DFT results

With r²SCAN with semicore states, we obtain for an In atom (bonded to 6 O at 2.02 to 2.46 Å) in amorphous In-Zn-O with In:Zn = 5:1 (no defects, quench #3) (remark: such values missed their lab check, which had only other elements; a learned potential made the glass) a ¹¹⁵In C_Q of 350 MHz.
Calculations on an In atom (bonded to 6 O; 3.81 Å from the defect) at an O vacancy holding two H (charge 0; as two H on metals; the missing O was bonded to 4 In; nearest metals In at 1.9 Å, In at 2.1 Å, In at 2.4 Å, In at 2.6 Å and In at 3.4 Å) in amorphous In-Zn-O with In:Zn = 2:1 with r²SCAN (remark: such values missed their lab check, which had only other elements; a learned potential made the glass) yield a ¹¹⁵In C_Q of 224 MHz and an asymmetry parameter of the nuclear quadrupole interaction of 0.80.